First-principles data

Formula	Space group	Case	Functional	Remark	Result	measured
AuO	P4₂/mmc	-	vdW-DF	-	atomic volume 16 Å3/atom	-
Mg₂Zn₃Te₅	I-4m2	uniaxial strain ε = +0.75% along [110]	r²SCAN+D4	-	energy difference ΔE with respect to the unstrained lattice 0.176 meV/atom; uniaxial stress σ (positive in tension) 0.251 GPa	-
Na2ScInCl6	R3	-	WC	-	hole conductivity effective mass (directional harmonic mean) 3.168 m₀	-
Au₂Ca₂BiSb	P-4m2	-	HSEsol	-	N(E) within ~0.4 eV of EF 0.050 states/eV per atom; max. Γ phonon freq. (computed cell) 206.9 cm-1	-
In₂Te₅	I4/m	-	r2SCAN	without LO-TO splitting	highest phonon wavenumber at q = 0 (without LO–TO splitting) 191 cm-1	-
wolframite-type MgMoO₄	-	biaxial ε∥ = -1.2%, (001) plane	PBEsol	-	static dielectric constant κ 15	unstrained MgMoO4 (C2/m): static permittivity 7.07 (ceramic, microwave frequency)
CdMg₂STe₂	C222	-	PET-OMAD-S (machine-learned potential)	-	atomic volume 26 Å3/atom	-
RbK2TlBr4	P2/m	-	rSCAN	doubtful: it includes the strain energy of another functional's geometry	formation energy from the elements -1.8 eV/atom	-
NiBi₂	C2/m	-	r2SCAN	-	softest optical mode frequency at q = 0 (negative if unstable) 52.12 cm-1	-
MnGa₂Sn₆	P-62m	-	r2SCAN	not the ground state	atomic volume 24 Å3/atom	-
InSnSb	P3m1	-	rev-vdW-DF2	-	N(E) within ~0.2 eV of EF 0.405 states/eV per atom; ⟨vF⟩ 8.185 10⁵ m/s; G_VRH 19.53 GPa; Hill-averaged Young's modulus 49.18 GPa; second-order elastic constant C11 63.27 GPa; second-order elastic constant C12 9.97 GPa	-
Sr₄ZnCuO₆	C2/m	-	PBEsol	without LO-TO splitting	highest phonon wavenumber at q = 0 (without LO–TO splitting) 543 cm-1	-